Simulation summary

DFT (r2SCAN) gives the Mössbauer signal from 193Ir nuclei in Ir2 Mg1 Pd1 Y3 Zn2 (Amm2) a Mössbauer quadrupole splitting of iridium of 3.19 mm/s, a Vzz(Ir) of 20.1 ×10²¹ V/m² and a η of the EFG at Ir of 0.42. DFT (r2SCAN) gives Cl7 Cr2 Cs3 (I4/mmm) a spin-wave bandwidth of 156 meV, a spin wave stiffness parameter Dsw of 89 meV Å² and an exchange stiffness A of 0.84 pJ/m. DFT (r2SCAN) predicts that Au1 Ga3 Sr1 (Cmcm) has an Au NQCC (absolute value) of 160 MHz and a position of the highest-frequency peak in the gold NQR spectrum of 80.5 MHz. r2SCAN + SOC predicts that Co1 Ni9 Pt2 (P4/mmm) has a Pt orbital moment for magnetization along the c axis of 0.109 μB and a Pt orbital moment for magnetization along [110] of 0.110 μB. r2SCAN + SOC gives Fe2 Ga3 Ti3 (P-62m) a MAE density of 0.0016 MJ/m³ and a magnetic anisotropy energy (MAE) of 0.0006 meV per magnetic atom. DFT (r2SCAN) predicts that SrIrF6·2H2O (P21/c) has a theoretical E_gap with SO coupling of 0.78 eV. DFT (r2SCAN) predicts that Al4 Ge1 S7 (Pmn21) has a root mean square displacement (RMSD) of Al along the crystallographic a axis at 298 K of 0.107 Å, an rms displacement of Al along the b axis at 298 K of 0.107 Å, a root-mean-square displacement of aluminum along the c axis at 298 K of 0.110 Å, a root mean square displacement (RMSD) of Ge along the crystallographic a axis at 298 K of 0.133 Å, an rms displacement of Ge along the b axis at 298 K of 0.133 Å and a root-mean-square displacement of germanium along the c axis at 298 K of 0.111 Å. r2SCAN+rVV10 predicts that Cmcm SrSn(010) on P63/mmc CuS(0001) has a work of separation (WoS) of 1.64 J m⁻², a shortest nearest-neighbor distance across the interface of 2.72 Å and a Φ(SrSn) − Φ(CuS) of -3.65 eV. r2SCAN + SOC gives Co2 La1 Zn1 (Pmma) a mL(La) with spins along the a direction of -0.008 μB and a μ_orb of La (spins ∥ b) of -0.013 μB. r2SCAN with HSE06's shift predicts that non-crystalline arsenic-tellurium-selenium (10 at.% As, 78 at.% Te and 12 at.% Se) has a theoretical Tauc optical gap of 0.772 eV. hybrid DFT (HSE06) predicts that a strontium monovacancy in melilite-type strontium zinc silicate has a transition level ε(0/−) measured from the VBM of 0.91 eV and a transition level ε(0/−) measured down from the CBM of 4.91 eV. r2SCAN with HSE06 band edges predicts that a chlorine dopant on an oxygen site in Ba1 O3 Sr2 (P-3m1) (1b position, fractional coordinates 0, 0, 0.5, optimal growth conditions for forming the defect) (remark: further charges may be stable) has a defect formation enthalpy with the Fermi energy at midgap of -0.26 eV.